First-principles data

formula & system & theory & remark & result \\
\hline
dissociation of adsorbed CH₂CC into adsorbed CH₂ and C2 on Si-terminated hexagonal MoSi₂(101̄1) & - & rev-vdW-DF2 & this method missed its lab check; the surface itself rearranges; the barrier may be too low, as DFT didn't follow the whole path & activation barrier relative to the adsorbed reactant 0.96 eV \\
surface reaction CH₃CHCH₂_ads → CH₃CHCH_ads + H_ads on single-crystal Mo(111) & - & RPBE//rev-vdW-DF2 & - & activation barrier relative to the adsorbed reactant 0.67 eV; energy of the activated complex relative to the reactant in the gas phase 0.13 eV \\
reaction Si(CH3)(N(C(CH3)(NCH3))(CH3))* → SiN(C(CH3)(NCH3))(CH3)* + CH3* on Ru(0001) & - & r2SCAN+rVV10//rev-vdW-DF2 & the same calculation in rev-vdW-DF2 missed its lab check & activation barrier relative to the adsorbed reactant 1.28 eV \\
elementary step CH₃N(CH₃)CH₂CHN(CH₂)CH₃* → CH₃N(CH₃)CH₂CHN(CH)CH₃* + H* at the Al/Co-terminated (110) surface of CoAl & - & rev-vdW-DF2 & this method missed its lab check & activation barrier relative to the adsorbed reactant 0.51 eV \\
the reaction CH3O* → CH3* + O* on Si-terminated NbSi2(10-12) & - & rev-vdW-DF2 & this method missed its lab check; a structure isn't fully relaxed; the surface itself rearranges & activation barrier relative to the adsorbed reactant 1.38 eV \\
loss of one Cl atom from adsorbed Al(C₂H₅)Cl to the surface, forming Al(C₂H₅)* and Cl*, on Al-terminated RuAl(100) & - & rev-vdW-DF2 & this method missed its lab check & activation barrier relative to the adsorbed reactant 0.58 eV \\
dissociation of adsorbed TiBr₄ into adsorbed TiBr₃ and adsorbed Br on the Si-terminated (021) surface of C49-TiSi₂ (indexed with a < c < b) & - & optB88-vdW//rev-vdW-DF2 & the same calculation in rev-vdW-DF2 missed its lab check; DFT didn't follow the whole path & activation barrier relative to the adsorbed reactant 0.07 eV; energy of the activated complex relative to the reactant in the gas phase -0.60 eV \\
surface reaction CH₃_ads → CH₂_ads + H_ads on single-crystal Rh(111) & - & RPBE//rev-vdW-DF2 & - & activation barrier relative to the adsorbed reactant 0.44 eV \\
elementary step AlBrCl* → AlBr* + Cl* on the Al-terminated (110) surface of γ-TiAl & - & r2SCAN+rVV10//rev-vdW-DF2 & the same calculation in rev-vdW-DF2 missed its lab check; the slab's lower magnetic state isn't used & activation barrier relative to the adsorbed reactant 0.38 eV \\
the reaction SiF4* → SiF3* + F* on Ir(211) & - & optB88-vdW//rev-vdW-DF2 & the same calculation in rev-vdW-DF2 missed its lab check & activation barrier relative to the adsorbed reactant 0.75 eV; energy of the activated complex relative to the reactant in the gas phase 0.42 eV \\
reaction Mo(N(CH3)2)* → Mo* + N(CH3)2* on Mo/N-terminated β-Mo2N(001) & - & r2SCAN+rVV10//rev-vdW-DF2 & the same calculation in rev-vdW-DF2 missed its lab check & activation barrier relative to the adsorbed reactant 0.80 eV \\
CH₂NH₂* dissociation to CH₂* and NH₂* on the Si termination of ZrSi₂(021) (c < a < b setting) & - & RPBE//rev-vdW-DF2 & - & activation barrier relative to the adsorbed reactant 1.69 eV \\
step c-[CH₂CH₂CH₂CHCHCH](ad) → chd(ad) + H(ad) on the (111) facet of Cu & chd: 1,3-cyclohexadiene & RPBE//rev-vdW-DF2 & - & activation barrier relative to the adsorbed reactant 0.95 eV \\
H loss from Ta(NH₃)Br₅* to give Ta(NH₂)Br₅* and H* on the N-terminated (101̄1) facet of epsilon-TaN & - & RPBE//rev-vdW-DF2 & - & activation barrier relative to the adsorbed reactant 0.03 eV \\
elementary step SiCl₂F₂* → SiClF₂* + Cl* at the Ni/Si-terminated (111) surface of NiSi & - & RPBE//rev-vdW-DF2 & the reactant is unbound in this method, so this means little & activation barrier relative to the adsorbed reactant 0.74 eV \\
the reaction CH2CHCHC* → CHCHCHC* + H* on Al-terminated θ-CuAl2(001) & - & rev-vdW-DF2 & this method missed its lab check & activation barrier relative to the adsorbed reactant 1.37 eV \\